Computed values

When LaCu2Si3 (P6/mmm) is calculated with r²SCAN, the bulk modulus is 113 GPa. When CuGa2PSe2 (I-4m2) is calculated with GGA-PBEsol (remark: without LO-TO splitting), the highest zone-center phonon is 353 cm-1. When ZrRuS (F-43m) is calculated with DFT-LDA, the density of states within about 0.2 eV of the Fermi level is 0.128 states/eV per atom. When wurtzite-derived Mg2SbN3 (Cmc2_1) (-1.6% uniaxial deformation along [001]) is calculated with PET-OMat-S (machine-learned potential), the mean lattice thermal conductivity at 300 K is 33.05 W/(m K) and the mean lattice thermal conductivity at 300 K with a single isotope of each element is 34.23 W/(m K). When CaCu2As2 (P-3m1) is calculated with HSE, the lowest optical phonon at the zone centre (negative if imaginary) is 44.92 cm⁻¹. We ran GGA-PBEsol on PtGaGe (F-43m) and found that its volume is 18 Å³/atom. When TiTa (P4/mmm) is calculated with GGA-PBEsol, the density of states within about 0.2 eV of the Fermi level is 1.950 states/eV per atom and the mean Fermi velocity is 3.841 10⁵ m/s. When Mo3S3Se2Te (P3m1) (-0.8% uniaxial strain along [1-100]) is calculated with GFN1-xTB (tight binding) (remark: doubtful: it relaxed to a cell whose proportions differ from the given one's by over 8%; without LO-TO splitting), the highest zone-center phonon is 383 cm-1. When Ba3PCl3 (Pm-3m) is calculated with GGA-PBEsol, the volume is 36 Å³/atom. When BaPbWO6 (P312) (P = 6 GPa) is calculated with r²SCAN, the mean electronic relative permittivity is 4.638 and the long-wavelength refractive index (mean over directions) is 2.154. We ran rev-vdW-DF2 on GaBNAs (Amm2) and found that its lowest optical phonon at the zone centre (negative if imaginary) is 152.7 cm⁻¹. When Ag2TeI6 (P-31m) is calculated with optB88-vdW, the formation energy is -0.6 eV/atom.